Calculated properties

We ran PET-OMAD-S (machine-learned potential) on Hf2Zr3TiN6 (P3m1) and found that its average volume per atom is 11.2 Å^3/atom.